Crystal  Symmetry  Case  Theory  Remark  Result
orthorhombic LaAuAl  Pnma  r2SCAN-relaxed structure, b < c < a  r²SCAN with spin–orbit coupling + Boltzmann transport with a constant mean free path  the same calculation in r2SCAN missed its lab check  apparent Hall density at T = 295 K based on the magnitude of the average RH 3.51 ×10²² cm⁻³; Hall mobility per nm of mean free path at 295 K 0.848 cm² V⁻¹ s⁻¹
amorphous InGaZnO4  -  Zn atom (neighbours O at 1.96, 2.00 and 2.03 Å; H at 1.57 Å; nearest metal Zn at 2.72 Å; 1.57 Å from the defect) at an O vacancy holding one H (charge +1; as H on metal; the missing O was bonded to 1 In, 1 Ga and 2 Zn; nearest metals Ga at 2.0 Å, Zn at 2.2 Å, Zn at 2.4 Å, In at 3.0 Å and Ga at 3.1 Å)  LAK on r²SCAN geometries  such values missed their lab check; a learned potential made the glass  zinc-67 quadrupolar coupling C_Q -18.4 MHz; asymmetry parameter η of the electric field gradient tensor 0.77
2H-MoSe2 (P63/mmc) with Ta on 2% of the Mo sites (3.2×10²⁰ cm⁻³)  -  bulk layered crystal, periodic array of neutral dopants, at the undoped r2SCAN+rVV10 lattice, no spin-orbit coupling  LAK on r²SCAN+rVV10 geometries  the same calculation in HSE06 missed its lab check  calculated band-gap change ΔEg for jellium hole doping of the pure host to the same carrier concentration 0.001 eV; optical mass of the pristine host at the same hole density with compensating jellium 0.945 m_0; bare plasma frequency ωp of the pristine host at equal hole density in a uniform neutralising background 0.686 eV
tetragonal LaRu4B4  P42/n  crystal structure from r2SCAN  r²SCAN with spin–orbit coupling  -  Sharvin conductance per unit area through the (001) plane 0.474 ×10¹⁵ S/m²; Sharvin conductance per unit area through the (100) plane 0.357 ×10¹⁵ S/m²; Sharvin conductance per unit area through the (110) plane 0.364 ×10¹⁵ S/m²; Sharvin conductance per unit area through the (101) plane 0.454 ×10¹⁵ S/m²; Sharvin conductance per unit area through the (111) plane 0.437 ×10¹⁵ S/m²
amorphous In-Ga mixed oxide with a molar In-to-Ga ratio of 2:1  -  O atom (of a hydroxyl; neighbours Ga at 1.94 Å (which has 5 O), In at 2.33 Å (6 O), In at 2.62 Å (4 O); H at 1.012 Å; 1.01 Å from the defect) at interstitial H (charge -1; as a hydroxyl; nearest metals Ga at 2.4 Å, In at 2.5 Å, Ga at 2.6 Å, In at 2.6 Å and In at 2.7 Å)  HSE06 on r²SCAN geometries  such values missed their lab check; a learned potential made the glass; metals trap two of the electrons, and in HSE06 such forms are almost never as stable as charge +1  NQCC C_Q for ¹⁷O 4.77 MHz; asymmetry parameter η of the electric field gradient tensor 0.32
the gas-phase dissociative electron attachment e⁻ + Ir(MeCp)(CO) → Ir(CO)⁻ + MeCp  -  -  PBE0-D3(BJ)//ωB97X-D3(BJ)  not checked against measurements; a ground state's spin is unsure  thermochemical threshold at 0 K 2.01 eV
clean (110) facet of W  -  HfCl4 adsorbed on a full inhibitor layer of C6H6 (bound by C6H6 → C6H5* + ½ H2; 2.7 per nm²), less one molecule per cell,, slab cell with a surface area of 1.48 nm²  r²SCAN+rVV10  -  nearest-neighbor distance from the molecule's Cl to surface W 2.58 angstrom; nearest-neighbor distance from the molecule's Hf to surface W 2.66 angstrom; vertical distance of the precursor's Hf above the undisturbed layer's highest heavy atom 0.1 angstrom; net charge of the adsorbed molecule by Bader charge analysis -0.69 e
tetragonal Nb5Te4  I4/m  crystal structure from r2SCAN  r²SCAN with spin–orbit coupling  -  mean Fermi velocity vF 3.64 ×10⁵ m/s
amorphous Si3N4 with 4.3 F and 4.3 NH per nm²  -  etch step (*N)2SiF2 + HF(g) + NH3(g) → (*N)SiF3 + *NH + NH3(g) (HF breaking the Si-N back bond, with NH3 as the proton's relay; once the site has reacted with 1 HF), at the Si that starts bonded to F at 1.58, F at 1.58, N at 1.72 and N at 1.74 Å, whose 1.72 Å bond breaks, 1.16 nm² cell  r²SCAN+rVV10  this method missed its lab check on barriers; a higher saddle may lie on the way; its edge-sharing tetrahedra may be unusually reactive; one patch of a glass that a learned potential made; one site of one small amorphous model; the surface is metastable, as it has a lower form  transition-state energy relative to the separated reactants -0.56 eV; backward barrier from the surface-bound products 0.97 eV
otherwise H-covered Si(110)  -  band of the symmetric B-H stretch of BH2 bonded to Si (one mode per cell) at the reacting site after the step BH3(g) → BH2* + H* (at two bonded surface atoms (bare Si and bare Si)), 1.3 nm² cell  rev-vdW-DF2  the product may have lower forms  harmonic vibrational frequency 2506 cm^-1
gaseous CClI  -  name: chloroiodomethylene  r²SCAN-D4//ωB97X-D3(BJ)  -  S–T gap E_triplet − E_singlet (without ZPVE) 0.32 eV
alpha-Al2O3  R-3c  vacancy of O next to interstitial H, charge 0, spin 1/2, about C1 symmetry, nucleus: Al with 1 H at 1.81 Å and 5 O at 1.85 to 2.04 Å, 3.6 Å from the atom with the most spin  r²SCAN on HSE06 geometries  this charge is never the stable one  ²⁷Al CQ 4.06 MHz; Voronoi atomic spin population ρ 0.012 electrons
polar o-HfO2 (110) (bulk Pmn2_1, free-standing slab, 5 cation layers)  -  reference cell for hkl: 3.4 × 5.1 × 3.8 Å, adsorbate loading per face: 1 HF per 47 Å²  one-shot HSE06 on r²SCAN+rVV10 orbitals and geometries  not checked against measurements  γ_surf (mean of both faces, relative to the crystal and free HF at 0 K) 0.6 J/m^2; E_rel w.r.t. monoclinic P21/c bulk and HF(g) at 0 K 300.2 meV per cation; relative energy of the parent bulk polymorph, referenced to bulk monoclinic P21/c 136.2 meV per cation; reaction energy per HF taken up by the bare film (negative if exothermic) -2.119 eV
cubic NiSi2  Fm-3m  Si interstitial (Si_i), forcing a single Ni atom off its regular site  LAK + defect scattering theory  not checked against measurements; the real crystal may never be dilute in its defects; less reliable, as a host atom has left its site; another form may be the real one  specific residual resistivity (dilute limit) 27.7 μΩ cm per at.%
8-layer stack of BN in Ab Bc Ca Ab Bc Ca Ab Bc stacking  -  atomic planes listed from the bottom, A/B/C for anions and a/b/c for cations  rev-vdW-DF2  not checked against measurements  absolute VBM position (referenced to the vacuum above) -5.054 eV; energy of the conduction band bottom with the top-side vacuum level set to zero -1.608 eV
isolated neutral Ar–Te diatomic system  -  zero of energy at infinitely separated atoms, lowest electronic state obtained  scalar-relativistic PBE0  not checked against measurements  two-body interaction energy at 0.25 Å separation 9710.5 eV; two-body interaction energy at 0.3 Å separation 6445.3 eV; two-body interaction energy at 0.35 Å separation 4351.8 eV; two-body interaction energy at 0.4 Å separation 3058.7 eV; two-body interaction energy at 0.45 Å separation 2226.6 eV; two-body interaction energy at 0.5 Å separation 1672.1 eV